Computed values

Task: estimate the hybrid DFT (HSE06) result for CsTlCdCl4 (P21/m).
Answer: calculated least direct gap 4.91 eV

Q: What does hybrid DFT (HSE06) give for CuIn3P2Te2 (P-4m2)?
A: The calculated least direct gap is 0.75 eV.

Q: What does DFT (r2SCAN) give for LiAlVO3 (C2/m)?
A: The calculated least direct gap is 2.83 eV.

Task: estimate the hybrid DFT (HSE06) result for γ-indium(II) selenide (R3m).
Answer: calculated least direct gap 0.99 eV
As measured, InSe (R3m) has a smallest direct gap of 1.35 eV (rhombohedral).

Q: What does hybrid DFT (HSE06) give for BaCa2F6 (P-3m1)?
A: The calculated least direct gap is 8.98 eV, the density is 3.90 g/cm³ and the energy above competing phases is 50 meV/atom.

Q: What does DFT (r2SCAN) give for Mg2VF6 (P42/mnm)?
A: The calculated least direct gap is 2.30 eV.

Q: What does DFT (r2SCAN) give for BiMg2AlO6 (R3)?
A: The calculated least direct gap is 2.36 eV.

Q: What does hybrid DFT (HSE06) give for Ba3Bi2Te2S4 (R-3m)?
A: The calculated least direct gap is 1.18 eV.

Q: What does hybrid DFT (HSE06) give for sulfur(II) bromide (I-42d)?
A: The calculated least direct gap is 2.87 eV.

Q: What does hybrid DFT (HSE06) give for perovskite strontium hafnium sulfide (Pnma)?
A: The calculated least direct gap is 2.31 eV.

Q: What does hybrid DFT (HSE06) give for RhTe6Br3 (R-3c)?
A: The calculated least direct gap is 1.90 eV.

Q: What does hybrid DFT (HSE06) give for Cs2TlNbTe4 (Fddd)?
A: The calculated least direct gap is 2.23 eV and the calculated band gap with spin-orbit coupling is 2.18 eV.